Calculated properties

Sr2ZnAsBi (space group Cmc2_1) by PBEsol => computed energy separation between the highest filled and lowest empty states 0.036 eV